DFT results

tetragonal InScPI (P4mm, No. 99), under 3 GPa pressure
functional: rev-vdW-DF2
D<sub>calc</sub>: 5.605 g/cm3
average distance from each atom to its closest neighbor: 2.927 angstrom
d<sub>min</sub>(I–first shell): 3.198 angstrom
longest I bond length in the first coordination shell: 3.198 angstrom
relative change in volume ΔV/V<sub>0</sub>: -21.51 %

ZrNF (P42/mmc)
functional: GGA-PBEsol
D<sub>calc</sub>: 6.061 g/cm3
average distance from each atom to its closest neighbor: 2.228 angstrom

trigonal CuZnO<sub>2</sub> (P3m1, No. 156), under 12 GPa pressure
functional: GGA-PBEsol
D<sub>calc</sub>: 6.251 g/cm3
average distance from each atom to its closest neighbor: 1.896 angstrom
smallest separation between any copper atom and another atom: 1.889 angstrom

PbZrO3 (I4/m)
functional: GGA-PBE
D<sub>calc</sub>: 6.402 g/cm3
average distance from each atom to its closest neighbor: 2.041 angstrom
a-axis lattice constant: 13.41 angstrom
unit-cell parameter c: 3.994 angstrom
mean distance d<sub>avg</sub> of the 4 nearest atoms from the Zr site: 2.026 angstrom
measured: PbZrO3 (Pbam): density 8.3 g/cm³

SnHfSi2O8 (Pmmm)
functional: GGA-PBE
D<sub>calc</sub>: 6.316 g/cm3
average distance from each atom to its closest neighbor: 1.899 angstrom
a-axis lattice constant: 2.964 angstrom
b-axis lattice constant: 6.454 angstrom
unit-cell parameter c: 6.616 angstrom
mean distance d<sub>avg</sub> of the 6 nearest atoms from the Hf site: 2.035 angstrom

hexagonal RbScSiO<sub>4</sub> (P6<sub>3</sub>, No. 173)
functional: GGA-PBE
D<sub>calc</sub>: 2.909 g/cm3
average distance from each atom to its closest neighbor: 1.895 angstrom
a-axis lattice constant: 5.578 angstrom
unit-cell parameter c: 9.428 angstrom
mean distance d<sub>avg</sub> of the 4 nearest atoms from the Sc site: 1.975 angstrom

monoclinic ordered Sc<sub>0.125</sub>Ga<sub>0.375</sub>Al<sub>0.5</sub>N (Cm, No. 8)
functional: r²SCAN
D<sub>calc</sub>: 4.368 g/cm3
average distance from each atom to its closest neighbor: 1.910 angstrom
a-axis lattice constant: 21.17 angstrom
b-axis lattice constant: 3.183 angstrom
unit-cell parameter c: 5.542 angstrom
lattice parameter β (conventional cell): 105.2 degrees

hexagonal CuMgSe<sub>2</sub> (P-6m2, No. 187)
functional: PBE+D3(BJ)
D<sub>calc</sub>: 4.499 g/cm3
average distance from each atom to its closest neighbor: 2.451 angstrom
a-axis lattice constant: 4.147 angstrom
unit-cell parameter c: 18.27 angstrom
mean first-shell distance at the Se site: 2.474 angstrom

trigonal MnHgPI (P3m1, No. 156)
functional: GGA-PBE
D<sub>calc</sub>: 6.446 g/cm3
average distance from each atom to its closest neighbor: 2.752 angstrom
a-axis lattice constant: 3.659 angstrom
unit-cell parameter c: 9.183 angstrom
mean distance d<sub>avg</sub> of the 4 nearest atoms from the Hg site: 3.485 angstrom

orthorhombic BeCo<sub>2</sub>O<sub>3</sub> (Imm2, No. 44)
functional: GGA-PBE
remark: not the ground state
D<sub>calc</sub>: 4.973 g/cm3
average distance from each atom to its closest neighbor: 1.749 angstrom
a-axis lattice constant: 2.851 angstrom
b-axis lattice constant: 9.165 angstrom
unit-cell parameter c: 4.469 angstrom
mean distance d<sub>avg</sub> of the 4 nearest atoms from the Co site: 1.963 angstrom

MnFeCo3Pt3 (R-3m)
functional: GGA-PBEsol
D<sub>calc</sub>: 14.21 g/cm3
average distance from each atom to its closest neighbor: 2.610 angstrom
a-axis lattice constant: 5.270 angstrom
unit-cell parameter c: 12.72 angstrom
mean distance d<sub>avg</sub> of the 12 nearest atoms from the Pt site: 2.623 angstrom

tetragonal PbTiO<sub>2</sub>Se (P4mm, No. 99)
functional: GGA-PBEsol
D<sub>calc</sub>: 6.987 g/cm3
average distance from each atom to its closest neighbor: 2.164 angstrom
a-axis lattice constant: 3.820 angstrom
unit-cell parameter c: 5.962 angstrom
mean first-shell distance at the Se site: 2.383 angstrom

Hf3Ti3Al6C10 (P-3m1)
functional: GGA-PBEsol
D<sub>calc</sub>: 6.481 g/cm3
average distance from each atom to its closest neighbor: 2.089 angstrom
a-axis lattice constant: 3.266 angstrom
unit-cell parameter c: 26.66 angstrom
mean first-shell distance at the Ti site: 2.210 angstrom

Ba2HgCuO4 (P4/mmm)
functional: GGA-PBEsol
D<sub>calc</sub>: 6.938 g/cm3
average distance from each atom to its closest neighbor: 2.150 angstrom
a-axis lattice constant: 3.871 angstrom
unit-cell parameter c: 9.626 angstrom
mean distance d<sub>avg</sub> of the 4 nearest atoms from the Cu site: 1.936 angstrom
measured: a = 3.89 Å (oxygen excess, O4+z)

cubic lutetium monosulfide (LuS) (F-43m, No. 216)
functional: GGA-PBE
D<sub>calc</sub>: 6.476 g/cm3
average distance from each atom to its closest neighbor: 2.583 angstrom
a-axis lattice constant: 5.966 angstrom
smallest separation between any lutetium atom and another atom: 2.583 angstrom

tetragonal Nb<sub>4</sub>Pt<sub>3</sub>P<sub>8</sub> (P-4m2, No. 115)
functional: GGA-PBE
D<sub>calc</sub>: 8.540 g/cm3
average distance from each atom to its closest neighbor: 2.531 angstrom
a-axis lattice constant: 3.638 angstrom
unit-cell parameter c: 17.70 angstrom
mean first-shell distance at the Pt site: 2.521 angstrom

HgCd7S6Te2 (P3m1)
functional: GGA-PBEsol
D<sub>calc</sub>: 5.495 g/cm3
average distance from each atom to its closest neighbor: 2.561 angstrom
a-axis lattice constant: 4.241 angstrom
unit-cell parameter c: 27.84 angstrom
mean distance d<sub>avg</sub> of the 4 nearest atoms from the Cd site: 2.612 angstrom

hexagonal CaAgAs (P6<sub>3</sub>/mmc, No. 194)
functional: GGA-PBEsol
D<sub>calc</sub>: 5.688 g/cm3
average distance from each atom to its closest neighbor: 2.767 angstrom
a-axis lattice constant: 4.423 angstrom
unit-cell parameter c: 7.682 angstrom
mean distance d<sub>avg</sub> of the 3 nearest atoms from the Ag site: 2.553 angstrom

Li2HgBi (F-43m)
functional: r²SCAN
D<sub>calc</sub>: 7.689 g/cm3
average distance from each atom to its closest neighbor: 3.097 angstrom
a-axis lattice constant: 7.152 angstrom
mean distance d<sub>avg</sub> of the 8 nearest atoms from the Hg site: 3.097 angstrom

orthorhombic WZrTi<sub>2</sub>Si<sub>8</sub> (Amm2, No. 38)
functional: r²SCAN
D<sub>calc</sub>: 5.596 g/cm3
average distance from each atom to its closest neighbor: 2.509 angstrom
a-axis lattice constant: 7.121 angstrom
b-axis lattice constant: 3.551 angstrom
unit-cell parameter c: 13.98 angstrom
mean distance d<sub>avg</sub> of the 10 nearest atoms from the W site: 2.729 angstrom

orthorhombic InAl<sub>2</sub>P<sub>2</sub>As (Imm2, No. 44)
functional: GGA-PBEsol
D<sub>calc</sub>: 3.713 g/cm3
average distance from each atom to its closest neighbor: 2.423 angstrom
a-axis lattice constant: 4.003 angstrom
b-axis lattice constant: 4.020 angstrom
unit-cell parameter c: 16.99 angstrom
mean distance d<sub>avg</sub> of the 4 nearest atoms from the In site: 2.559 angstrom

orthorhombic HfGeTi<sub>2</sub>Se<sub>8</sub> (Pmm2, No. 25)
functional: r²SCAN+rVV10
D<sub>calc</sub>: 5.549 g/cm3
average distance from each atom to its closest neighbor: 2.507 angstrom
a-axis lattice constant: 3.597 angstrom
b-axis lattice constant: 5.154 angstrom
unit-cell parameter c: 15.80 angstrom
mean first-shell distance at the Se site: 2.554 angstrom

monoclinic SnCSi<sub>2</sub>O<sub>8</sub> (C2, No. 5)
functional: GGA-PBE
D<sub>calc</sub>: 3.418 g/cm3
average distance from each atom to its closest neighbor: 1.564 angstrom
a-axis lattice constant: 6.577 angstrom
b-axis lattice constant: 6.534 angstrom
unit-cell parameter c: 7.120 angstrom
lattice parameter β (conventional cell): 90.17 degrees

tetragonal RbNi<sub>2</sub>As<sub>2</sub> (I4/mmm, No. 139)
functional: GGA-PBE
D<sub>calc</sub>: 5.280 g/cm3
average distance from each atom to its closest neighbor: 2.595 angstrom
a-axis lattice constant: 4.084 angstrom
unit-cell parameter c: 13.30 angstrom
mean distance d<sub>avg</sub> of the 16 nearest atoms from the Rb site: 3.762 angstrom

rhombohedral ZnWF<sub>6</sub> (R-3, No. 148)
functional: GGA-PBEsol
D<sub>calc</sub>: 5.763 g/cm3
average distance from each atom to its closest neighbor: 1.972 angstrom
a-axis lattice constant: 5.058 angstrom
unit-cell parameter c: 14.17 angstrom
mean distance d<sub>avg</sub> of the 6 nearest atoms from the W site: 1.963 angstrom

orthorhombic Li<sub>3</sub>GeC<sub>2</sub> (Imm2, No. 44)
functional: GGA-PBE
D<sub>calc</sub>: 2.084 g/cm3
average distance from each atom to its closest neighbor: 1.895 angstrom
a-axis lattice constant: 4.020 angstrom
b-axis lattice constant: 5.664 angstrom
unit-cell parameter c: 16.44 angstrom
mean first-shell distance at the Ge site: 1.783 angstrom

tetragonal ordered Sc<sub>0.6</sub>Ga<sub>0.4</sub>N (I4/mmm, No. 139)
functional: GGA-PBE
D<sub>calc</sub>: 5.237 g/cm3
average distance from each atom to its closest neighbor: 2.184 angstrom
a-axis lattice constant: 3.141 angstrom
unit-cell parameter c: 22.14 angstrom
mean distance d<sub>avg</sub> of the 6 nearest atoms from the Ga site: 2.212 angstrom

monoclinic ordered Hf<sub>0.5</sub>Zr<sub>0.5</sub>O<sub>2</sub> (P2<sub>1</sub>, No. 4)
functional: GGA-PBEsol
D<sub>calc</sub>: 8.307 g/cm3
average distance from each atom to its closest neighbor: 2.064 angstrom
a-axis lattice constant: 5.035 angstrom
b-axis lattice constant: 5.056 angstrom
unit-cell parameter c: 5.241 angstrom
lattice parameter β (conventional cell): 90.02 degrees

cubic NaBi<sub>2</sub> (Fd-3m, No. 227)
functional: r²SCAN
D<sub>calc</sub>: 7.107 g/cm3
average distance from each atom to its closest neighbor: 3.506 angstrom
a-axis lattice constant: 9.376 angstrom
mean distance d<sub>avg</sub> of the 16 nearest atoms from the Na site: 3.930 angstrom

K2Ca2AsP (P4mm)
functional: GGA-PBE
D<sub>calc</sub>: 2.224 g/cm3
average distance from each atom to its closest neighbor: 3.039 angstrom
a-axis lattice constant: 5.084 angstrom
unit-cell parameter c: 7.632 angstrom
mean distance d<sub>avg</sub> of the 5 nearest atoms from the P site: 2.978 angstrom

cubic MgPdZn<sub>2</sub> (Fm-3m, No. 225)
functional: GGA-PBEsol
D<sub>calc</sub>: 7.374 g/cm3
average distance from each atom to its closest neighbor: 2.674 angstrom
a-axis lattice constant: 6.176 angstrom
mean distance d<sub>avg</sub> of the 8 nearest atoms from the Pd site: 2.674 angstrom

beta-indium sesquiselenide
functional: PBE+D3(BJ)
D<sub>calc</sub>: 6.211 g/cm3
average distance from each atom to its closest neighbor: 2.721 angstrom
a-axis lattice constant: 3.979 angstrom
unit-cell parameter c: 27.29 angstrom
mean distance d<sub>avg</sub> of the 6 nearest atoms from the In site: 2.807 angstrom
measured: a = 4.025, c = 28.762 Å (α (rhombohedral, R)); In2Se3 (hexagonal): density 5.8 g/cm³ (298 K)